crystal	symmetry	system	theory	remark	result
HfPd2O6	P-31m, no. 162	-	DFT (PBEsol)	-	lowest zone-center optical phonon frequency (negative if imaginary) 159.6 1/cm
ZnBr3	C2, no. 5	-	DFT (PBEsol)	doubtful	conduction-band effective mass 1.42 m_e
LiBiS	P21/m	-	rVV10	-	G_Hill 13.92 GPa; Hill-averaged Young's modulus 35.29 GPa; Voigt-Reuss-Hill Poisson ratio ν_VRH 0.268; longitudinal acoustic velocity (polycrystalline average) 2.840 km s⁻¹; vt (polycrystal) 1.599 km s⁻¹; Debye temperature from elastic constants 180.6 K
RuPt	R-3m, no. 166	-	vdW-DF3-opt1	-	DOS within ~0.2 eV of EF 0.972 states/eV per atom; average Fermi velocity 5.284 10⁵ m/s
In3AlTe6	R3, no. 146	-	MS-PBEl	-	average volume per atom 31.3 Å³ per atom
boron monoselenide	R-3m, no. 166	-2% biaxial strain parallel to (0001)	r2SCAN+D3(BJ)	doubtful: two programs disagree under rev-vdW-DF2	unit-cell edge length c 21.33 Å; out-of-plane strain ε⊥ for the (0001) orientation 0.789 %
TaPt2S3TeSe2	Cm	-	rVV10	-	average volume per atom 22.3 Å³ per atom
TaSi	P213, no. 198	-	PET-MAD-S 1.6 (machine-learned potential)	-	average volume per atom 15.3 Å³ per atom
CsRbPb2STe2	Cm, no. 8	shear strain of +3.6% between the [001] and [010] directions	DFT (PBEsol)	doubtful	direction-averaged optical dielectric constant 7.083; zero-frequency electronic refractive index (directional average) 2.662
NaMnSb	P4/nmm, no. 129	-	B3LYP	-	total magnetic moment per atom 0.00 μ_B/atom
Rb2NaAgTiSe4	C222	at 2 GPa	DFT (PBEsol)	-	calculated bandgap energy 1.23 eV
InNH2	P3m1, no. 156	-	r2SCAN+rVV10	-	average volume per atom 12.8 Å³ per atom
Hf2Zr2S3Se5	P3m1, no. 156	+3% biaxial strain parallel to (0001)	rVV10	-	calculated smallest direct gap 0.938 eV
KZnAuSe2	Cmme, no. 67	-	r2SCAN+D3(BJ)	-	average volume per atom 26.0 Å³ per atom
NiRhF6	R-3, no. 148	-	r2SCAN+rVV10	-	max. atomic spin moment ms 1.807 μ_B
HfMo2O	Cmmm, no. 65	-	LAK	-	DOS within ~0.2 eV of EF 0.617 states/eV per atom; average Fermi velocity 4.015 10⁵ m/s